Calculated properties

| crystal | symmetry | method | result |
|---|---|---|---|
| D023 Cu₃Zn | - | r2SCAN | nearest neighbours (Cu–Cu) 2.55 Å; nearest neighbours (Cu–Zn) 2.55 Å |
| Cs4IrO5 | I4 | r2SCAN | nearest neighbours (Ir–O) 1.85 Å; nearest neighbours (Cs–O) 2.90 Å |
| K2TiOSe2 | C2/m | r²SCAN+rVV10 | nearest neighbours (Ti–O) 1.85 Å; nearest neighbours (Ti–Se) 2.35 Å; nearest neighbours (K–Se) 3.21 Å |
| Cl₇Fr₃Ge₂ | I4/mmm, No. 139 | r²SCAN+rVV10 | nearest neighbours (Ge–Cl) 2.61 Å; nearest neighbours (Fr–Cl) 3.53 Å |